First-principles data

We ran LAK on r2SCAN geometries on an O atom (bonded to 3 In; 3.22 Å from the defect) at an O vacancy holding one H (charge +1; as H on metal; the missing O was bonded to 1 In and 3 Zn; nearest metals Zn at 1.9 Å, Zn at 2.3 Å, In at 2.6 Å, Zn at 2.9 Å and Ga at 3.2 Å) in amorphous InGaZnO4 cooled from the melt at 270 K/ps (remark: such values missed their lab check; a learned potential made the glass; includes a lasting rearrangement of the glass) and found that its NQCC C_Q for ¹⁷O is 5.04 MHz. When a Hf atom (in C2H8GaHfO3; bonded to 3 O, and to 2 O of the surface) of the adsorbed product of the step Hf-O-H* + GaMe3 → Hf-O-GaMe2* + CH4 (earlier: HfCl4 binds at O-H and loses Cl as HCl, then H2O replaces the grafted group's Cl with OH, releasing HCl (three times)) on α-cristobalite SiO2(101) surface with 4.9 single silanol groups per nm² (at a coverage of 0.61/nm²) is calculated with PBEsol ΔSCF on r2SCAN+rVV10 geometries (remark: not checked against measurements; the product may have lower forms; less sure for a transition metal in a compound), the Hf 4f7/2 CLS relative to Hf coordinated to 4 Cl in an isolated HfCl4 molecule is -1.62 eV. When a two-atom system of uncharged Se and Ir in free space (lowest electronic state found, classical scattering, repulsive part of the potential, vs. center-of-mass energy) is calculated with scalar-relativistic PBE0 (remark: not checked against measurements), the cross section for momentum transfer at an energy of 100 eV is 4.72 Å², the cross section for momentum transfer at an energy of 300 eV is 3.13 Å², the cross section for momentum transfer at an energy of 1000 eV is 1.78 Å² and the cross section for momentum transfer at an energy of 3000 eV is 0.990 Å². When the reaction [C2H3O2]* + Ru(C6H6)(chd) → [C2H3O2]Ru(C6H6)* + chd (Ru(C6H6)(chd) = (benzene)(1,3-cyclohexadiene)ruthenium) at a full inhibitor layer of acetic acid (bound by AcOH → C2H3O2* + ½ H2; 5.6 per nm²), less one molecule per cell, on TiN (100), bare (10 Pa gas pressure, 1.78 nm² cell) is calculated with transition-state theory on rev-vdW-DF2//r2SCAN+rVV10 (remark: not checked against measurements; from a constrained structure, not a true saddle; its electronic state is in doubt; the final products' energy is unknown; with estimated vibrations), the log10(net TOF / s⁻¹) at 150 °C, without competing reactions is -41.2, the log10(net TOF / s⁻¹) at 250 °C, without competing reactions is -33.6 and the log10(net TOF / s⁻¹) at 350 °C, without competing reactions is -28.3. When an O atom (bonded to 3 In and 1 Zn; 3.40 Å from the defect) at an O vacancy holding one H (charge +1; as H on metal; the missing O was bonded to 3 In; nearest metals In at 2.0 Å, In at 2.0 Å, In at 2.2 Å, Ga at 3.5 Å and Zn at 3.7 Å) in amorphous In-Ga-Zn oxide (In:Ga:Zn = 3:1:2) is calculated with r2SCAN (remark: such values missed their lab check; a learned potential made the glass), the NQCC C_Q for ¹⁷O is 1.21 MHz and the EFG tensor asymmetry is 0.89. We ran HSE06 on an Au(Hf) center in baddeleyite-type HfO2 (charge 0, spin 1/2, about C1 symmetry, nucleus: Hf with 7 O at 2.04 to 2.25 Å, 3.49 Å from the atom with the most spin) (remark: this charge is never the stable one; the isotropic part lacks core polarization) and found that its A_iso(¹⁷⁷Hf) is -5.43 MHz and its ¹⁷⁷Hf anisotropic hyperfine parameter b (A∥ = a + 2b) is 0.35 MHz. We ran r2SCAN+rVV10 on the reaction Ru(tmm)(CO)3 → Ru(tmm)(CO)3* (between the inhibitors; Ru(tmm)(CO)3 = tricarbonyl(trimethylenemethane)ruthenium) at a full inhibitor layer of ethanol (bound by EtOH → C2H5O* + ½ H2; 5.7 per nm²), less one molecule per cell, on bare Ru(0001) slab (1.57 nm² of surface per supercell) (remark: not checked against measurements; the inhibitors move aside, over an unknown barrier; the top may be a constrained point on the way into the layer) and found that its transition-state energy referenced to the reactants at infinite separation is 0.12 eV and its activation barrier from the adsorbed state is 0.54 eV. When V(O)–Al(Ti) in anatase TiO2 (most stable geometry for each charge state) is calculated with HSE06 (remark: the supercell may bias an open shell's anisotropy; not checked against measurements), the ε(+2/+1) − E_VBM for the lowest-energy orientation under [100] uniaxial stress at -1% strain is 0.612 eV. When the etch step (*Si)3SiH + HF(g) + H2O(g) → (*Si)3SiF + H2(g) + H2O(g) (HF replacing H, with H2O as the proton's relay) on Si(111), with one H on each top Si atom (1.15 nm² cell) is calculated with transition-state theory on rev-vdW-DF2//r2SCAN+rVV10 (remark: r2SCAN+rVV10 missed its lab check on barriers), the lg(k/s⁻¹) at 25 °C, reactant already adsorbed is -6.8, the lg(k/s⁻¹) at 250 °C, reactant already adsorbed is 0.5 and the lg(k/s⁻¹) at 600 °C, reactant already adsorbed is 4.4. We ran LDA on a parallel MoS2 bilayer at 50% of the in-plane displacement from AbA BcB to AbA CaC (out-of-plane pressure of 0.5 GPa, stacking labeled bottom to top, anions in uppercase) (remark: not checked against measurements) and found that its relative stacking enthalpy (AbA BcB set to zero) is 23.35 meV per unit cell and its distance from the top atomic plane of the lower layer to the bottom atomic plane of the upper layer is 2.977 angstrom. When cubic zinc-blende AlN with 25% of the cations substituted by Nd (stress-free, Al36Nd12N48 SQS supercell, one configuration) is calculated with r2SCAN+rVV10 (remark: not checked against measurements), the lattice parameter a is 4.627 angstrom. When vacancy-mediated migration of gold in cubic AlNi (space group No. 221) (occupying the Ni lattice site, associated with a missing Ni atom) is calculated with RPBE on r2SCAN geometries (remark: not checked against measurements), the solute–vacancy binding energy (positive = attractive) is 0.08 eV. When the reaction NH2* → NH* + H* (decomposition of an adsorbed fragment; the group's H moves to a surface C atom that is two bonds from its site) at two neighbouring top atoms (C-NH2 and bare C) on otherwise H-covered 4H-SiC(000-1) (0.98 nm² cell) is calculated with HSE06-D3(BJ)//r2SCAN+rVV10 with a CCSD(T) cluster correction (remark: r2SCAN+rVV10 missed its lab check on barriers), the barrier height is 1.44 eV and the backward reaction barrier is 1.78 eV. When a surface W atom (bonded to 10 W, and to S of the adsorbate; level with the adsorbate-free surface's top heavy atom) beside reacted MeSO3H (split into CH3O2S (on W) and OH (on W)) on W(110) (clean surface) (at a coverage of 0.88/nm²) is calculated with r2SCAN on r2SCAN+rVV10 geometries (remark: other products may be lower), the Bader atomic charge q(W) in the electronic ground state is 0.12 e and the Bader charge of W with the core hole (hole charge included) is -0.47 e. When a free-standing (101) film of 8 cation layers cut from polar orthorhombic (Pca21) Hf0.5Zr0.5O2 (polar axis c, Hf and Zr in alternate planes, at -3% biaxial strain, with 1 × (OH⁻ added on the positive face and H⁺ added on the negative face) per 35 Å² cell) is calculated with HSE06 on r2SCAN+rVV10 geometries (remark: this method missed its lab check; sensitive to the arrangement of H; the k-mesh can miss a band edge), the ionization energy (IE) from the bulk VBM at the face with positive polarization charge is 7.09 eV and the ionisation energy from the bulk band edge (polarisation's negative face) is 7.02 eV. We ran ωB97M-V/C-PCM//B3LYP-D4 with no outer waters on the formation of [Ru(HO2)(OH)3(H2O)2] and H2O from [Ru(OH)4(H2O)2] and H2O2 in aqueous solution (ligand, in any protonation state: peroxide) (remark: not checked against measurements, and ωB97M-V/SMD's mean absolute error on binding constants is 8.1 log units) and found that its log K at 25 °C is 4.8. When a Cu(i) center in sapphire (Al2O3) (charge +3, spin 1, about S6 symmetry, nucleus: O with 4 Al at 1.91 to 2.12 Å and 1 Cu at 1.92 Å, 1.92 Å from the atom with the most spin, mean of 6 alike) is calculated with r2SCAN on HSE06 geometries, the e²qQ/h for ¹⁷O is -3.39 MHz and the Voronoi atomic spin population ρ is 0.159 electrons. We ran HSE06 on H(i)–V(Zn) in wurtzite ZnO (space group No. 186) (q = 0, S = 1/2, approximately C1 symmetry) and found that its total net spin on hydrogen atoms is 0.00 electrons, its total net spin on oxygen atoms is 0.98 electrons and its total net spin on zinc atoms is 0.02 electrons. We ran r2SCAN on an In atom (with a share of the trapped electrons; neighbours O at 2.12, 2.15 and 2.16 Å; nearest metal Zn at 3.12 Å; 3.01 Å from the defect) at interstitial H (charge -1; as a hydroxyl; nearest metals Zn at 2.6 Å, In at 2.7 Å, In at 2.8 Å, Zn at 2.9 Å and Zn at 2.9 Å) in amorphous In-Zn-O with In:Zn = 1:3 (remark: such values missed their lab check, which had only other elements; a learned potential made the glass; it may ionize in a larger cell; metals trap two of the electrons, and in HSE06 such forms are almost never as stable as charge +1) and found that its C_Q(¹¹⁵In) is 240 MHz and its EFG tensor asymmetry is 0.64. When the gas-phase reaction W(NtBu)2Et2 → W(NtBu)2Et + Et is calculated with ωB97M-V//PBE0-D3(BJ), the bond dissociation energy at 298 K (as an enthalpy) is 312.8 kJ mol⁻¹, the reaction Gibbs free energy at 298 K and 1 bar is 253 kJ mol⁻¹, the reaction Gibbs free energy at 500 K and 1 bar is 211 kJ mol⁻¹ and the reaction Gibbs free energy at 700 K and 1 bar is 169 kJ mol⁻¹. When the originally clean (10-10) surface of β-Si3N4 after replacement of 2 N with 3 O per site at a site density of 1.5 nm⁻² (periodic surface cell, 1.32 nm² in area) is calculated with rev-vdW-DF2//r2SCAN+rVV10 (remark: a rebuilt layer, which a real surface needn't reach), the shift of the vacuum level from the unmodified surface, relative to the potential deep in the slab is -0.35 eV. When a substrate-free ZrO2 film with a thickness of 2 cation layers, cut parallel to the (001) plane of the polar Pca21 crystal (uncapped clean surfaces, c-axis polar, sides named for the polarization inherited from the bulk on cutting) is calculated with r2SCAN+rVV10 (remark: not checked against measurements; the film left that phase as it relaxed, and what it became depends on the search; the k-mesh can miss a band edge), the ionisation energy of the positively polarised face is 7.47 eV, the ionization energy (IE) at the face with negative polarization charge is 7.47 eV, the E_ea (positively polarised face) is 3.06 eV, the E_ea (negatively polarised face) is 3.06 eV and the calculated bandgap energy (counting any surface states) is 4.41 eV. When an N atom (bonded to H and 2 C, and to Ir of the surface) of intact adsorbed pyrrole on Ir(111) (clean surface) (at a coverage of 0.98/nm²) is calculated with r2SCAN on r2SCAN+rVV10 geometries, the Bader atomic charge q(N) in the electronic ground state is -1.12 e, the Bader charge of N with the core hole (hole charge included) is -1.18 e and the adsorbate's uptake of Bader electrons in response to core ionisation (overstates the charge transfer) is 0.75. When rutile-type TiO2 with 2 substitutional Bi on the Ti sublattice and 1 vacancy on the O sublattice per 8-formula-unit cell (minimum-energy configuration among those examined, no residual stress, sp. gr. Cm, rutile parent-cell axes (a ≤ b)) is calculated with PBEsol (remark: not checked against measurements), the lattice parameter a is 4.845 angstrom, the cell parameter along the b axis is 4.845 angstrom, the length of lattice vector c is 3.046 angstrom, the V/Z is 35.58 Å³ and the maximum deviation of the cell angles from 90° is 5.5 degrees.